Simulation summary

r²SCAN with HSE06 band edges gives a NiGe/AlN (101̄0) Schottky junction (remark: this method failed its lab check) an electron barrier of 2.77 eV and a hole barrier of 2.84 eV.
r²SCAN+rVV10 with HSE06 band edges gives the Os (0001)/HfS₂ (0001) interface (remark: this method failed a lab check: a barrier's change between two metals on one substrate) an electron barrier of 0.26 eV and a hole barrier of 1.58 eV.
r²SCAN+rVV10 with HSE06 band edges gives the Pt₂Ge (101̄1)/RbO (011) interface (remark: this method failed a lab check: a barrier's change between two metals on one substrate) an electron barrier of 2.62 eV and a hole barrier of 0.88 eV.
r²SCAN with HSE06 band edges gives an Al/ZnSe (001) Schottky junction (remark: this method failed a lab check: a barrier's change between two contacts on one III–V crystal; this method failed a lab check: a barrier's change between two nitrides or other such compounds on Si or Ge) an electron barrier of 0.54 eV and a hole barrier of 1.75 eV. As measured, Al on ZnSe has a Schottky barrier for electrons of 0.76 eV (300 K, n-type) and a Schottky barrier for holes of 1.94 eV (interface Fermi level relative to valence-band maximum).
r²SCAN with hybrid band edges predicts that the 4H-SiC–a-Nb₀.₇Mg₀.₃O₂.₀₅ interface (remark: a learned potential made the glass; this method failed a lab check: barrier for electrons) has an electron barrier of -0.183 eV.
r²SCAN+rVV10 with HSE06 band edges gives the ZrTe (112̄0)/Te (101̄0) interface (remark: this method failed a lab check: a barrier's change between two metals on one substrate) an electron barrier of 0.46 eV and a hole barrier of -0.05 eV.
r²SCAN with HSE06 band edges gives an Au/BeTe (001) Schottky junction (remark: this method failed a lab check: a barrier's change between two contacts on one III–V crystal; this method failed a lab check: a barrier's change between two nitrides or other such compounds on Si or Ge) an electron barrier of 1.86 eV and a hole barrier of 0.55 eV.
r²SCAN with HSE06 band edges predicts that YAu on GaAs(001) (remark: this method failed its lab check) has an electron barrier of 0.13 eV and a hole barrier of 1.09 eV.
r²SCAN+rVV10 with HSE06 band edges predicts that the TaIr₃ (100)/trigonal La₂O₃ (0001) interface (remark: this method failed a lab check: a barrier's change between two metals on one substrate) has an electron barrier of 1.80 eV and a hole barrier of 3.48 eV.
HSE gives Mg in place of Ga at the interface of Pt(001) on GaN(0001) (1.42×10¹⁴ per cm²) (remark: the cell has a built-in field; a lone dopant may differ; an idealized interface; the same calculation in r2SCAN failed its lab check on Si and Ge) an electron barrier of 2.30 eV and a hole barrier of 0.90 eV.
r²SCAN+rVV10 with HSE06 band edges gives the V₂AlC (0001)/NdOBr (001) interface (remark: this method failed a lab check: a barrier's change between two metals on one substrate; 4f levels left out) an electron barrier of 1.64 eV and a hole barrier of 3.86 eV.
r²SCAN+rVV10 with HSE06 band edges predicts that a CuPd (110) coating on orthorhombic perovskite-type LaScO₃ (100) has an electron barrier of 2.91 eV.